First-principles data

Experiment gives Al9Co2Sr (P6/mmm) a density of 3.49 g/cm³ (single crystal, measured density). When Al9Co2Sr (P6/mmm, hexagonal) is calculated with r²SCAN, the density ρ is 3.58 g/cm^3, the E_hull (compound itself excluded from the hull) is -53 meV per atom, the atomization energy per atom is 4.03 eV/atom and the total DOS at the Fermi energy is 0.13 per eV per atom. In the lab, WO3 (P21/c) shows a density of 7.16 g/cm³ (crystalline, approximate). When WO3 (R3c) is calculated with r2SCAN+U, the density ρ is 7.15 g/cm^3 and the E_hull (compound itself excluded from the hull) is 9 meV per atom. When Sn2Ac2RaGeO10 (P4/mmm, tetragonal) is calculated with HSE06, the calculated direct gap E_g^dir is 3.77 eV and the density ρ is 8.18 g/cm^3. We ran r2SCAN+rVV10 on Al3Ga2Ba3 (P63/mmc, hexagonal) and found that its current spin polarization (I_maj − I_min)/(I_maj + I_min) is 0.0 %, its rms Fermi velocity is 3.90 10⁵ m/s, its smallest unscreened plasma frequency for any polarisation direction is 2.39 eV, its bulk resistivity times mean free path, ρ_0λ is 30.9 10⁻¹⁶ Ω m², its ρ × λ (best axis) is 29.9 10⁻¹⁶ Ω m² and its resistivity times electron mean free path along the axis where the product is largest is 31.5 10⁻¹⁶ Ω m². When CsBrF2 (P4/mmm, tetragonal) is calculated with HSE06, the static relative permittivity is 10.3. We ran r²SCAN on CaGa2Se2S2 (Cccm) and found that its density ρ is 3.98 g/cm^3 and its atomization energy per atom is 3.90 eV/atom. When layered RhLiO2 is calculated with r²SCAN, the calculated VBM–CBM gap is 1.85 eV. Measurements on CuGaS2 (I-42d) find a band gap of 2.4 eV (chalcopyrite, direct). We ran r2SCANh on chalcopyrite copper gallium sulfide (I-42d, tetragonal) and found that its calculated VBM–CBM gap is 2.03 eV. We ran r2SCAN+rVV10 on PtGeS (Pca21, orthorhombic) and found that its electron effective mass m* is 0.27 m_0. We ran HSE06 on AgCuI2 (I-42d) and found that its calculated direct gap E_g^dir is 2.43 eV. We ran r²SCAN on Au2Pt3Ca (P6/mmm, hexagonal) and found that its V/N is 19.1 Å³/atom. When Pd3Ba2Ge5 (Ibam, orthorhombic) is calculated with PBEsol, the average linear CTE at 300 K from full quasi-harmonic PBEsol calculations is 18.2 10⁻⁶/K, the PBEsol percentage of the other modes' thermal expansion cancelled at 300 K by phonons that stiffen on expansion is 0.0 % and the mismatch between the PBEsol mean linear thermal expansion coefficient at 300 K and 21 × 10⁻⁶ K⁻¹ is 4.7 10⁻⁶/K.